Calculations on bis(ethylcyclopentadienyl)ruthenium adsorbed on a full inhibitor layer of hexamethyldisilazane (bound by SiMe3(NHSiMe3) + H* → SiC3H9* + SiC3H11N; 2.8 per nm²), less one molecule per cell, on a-SiO₂ (4.1 OH/nm²) (1.45 nm² periodic slab model) with transition-state theory on r2SCAN+rVV10 (remark: not checked against measurements; one patch of a glass that a learned potential made; the slab has a lower form; with estimated vibrations) yield an Arrhenius E_a for molecular desorption at 250 °C of 0.63 eV, a log₁₀ of the Arrhenius prefactor for desorption of the intact molecule, in s⁻¹, at 250 °C of 18.2, a base-10 logarithm of the rate constant for desorption of the intact molecule in s⁻¹ at 150 °C of 10.7 and a base-10 logarithm of the rate constant for desorption of the intact molecule in s⁻¹ at 250 °C of 12.2.